Task: estimate the vdW-DF3-opt2 result for the CuIn$_2$Sn$_2$(110) surface (space group C2/c) (11.2 Å thin film).
Answer: work function 4.27 eV

Q: What does DFT-r2SCAN give for a sheet of TaMo3S4Se4 (remark: doubtful)?
A: The work function is 5.60 eV.

Task: estimate the WC result for the Zr$_2$TiN$_2$(010) surface (space group C2/m) (9.2 Å thin film).
Answer: work function 2.84 eV

Q: What does DFT-r2SCAN give for the MgLaCuZn(110) surface (space group F$\bar{4}$3m) (9.7 Å thin film)?
A: The work function is 2.94 eV.

Task: estimate the DFT-r2SCAN result for the MoCo$_3$Si$_5$(11$\bar{2}$0) surface (space group P3m1) (3.8 Å thin film).
Answer: work function 4.69 eV

Task: estimate the r2SCAN+D4 result for the LuLaO$_2$(11$\bar{2}$0) surface (space group R$\bar{3}$m) (8.4 Å thin film).
Answer: work function 3.01 eV

Task: estimate the DFT-PBEsol result for the (100) surface of BaGa3Al (space group I4mm) (6.8 Å film).
Answer: work function 3.68 eV

Task: estimate the DFT-PBEsol result for the PdAu$_2$Zn$_6$(100) surface (space group C2/m) (8.3 Å thin film).
Answer: work function 4.32 eV

Task: estimate the DFT (LDA) result for the Ir$_8$In(100) surface (space group I4/mmm) (8.2 Å thin film).
Answer: work function 4.86 eV

Q: What does DFT-HSE06 give for the Nb$_2$Mo(001) surface (space group I4/mmm) (19.4 Å thin film)?
A: The work function is 3.79 eV.

Task: estimate the DFT-PBEsol result for the (11-20) surface of Ru7Co (space group P-6m2) (5.4 Å film).
Answer: work function 4.60 eV

Task: estimate the DFT-HSE06 result for the (11-20) surface of Ru3RhPt2 (space group P3m1) (8.1 Å film).
Answer: work function 4.80 eV

Q: What does DFT-PBEsol give for a film with its surfaces parallel to the (100) planes of BaPd$_2$Sb$_2$ (about 7 Å thick, with nickel in place of the outermost palladium)?
A: The work function is 3.66 eV.

Task: estimate the DFT-HSE06 result for the (11-20) surface of CoPdCuSn (space group P3m1) (3.9 Å film) (remark: doubtful).
Answer: work function 4.12 eV

Task: estimate the DFT-PBEsol result for a film with its surfaces parallel to the (100) planes of SrPdZnSn$_2$ (approximately 9 Å thick, indexed in the unit cell of the ordered structure).
Answer: work function 3.95 eV

Task: estimate the DFT-HSE06 result for the Ti$_3$Ir$_2$In$_3$(10$\bar{1}$0) surface (space group P$\bar{6}$2m) (12.6 Å thin film).
Answer: work function 4.21 eV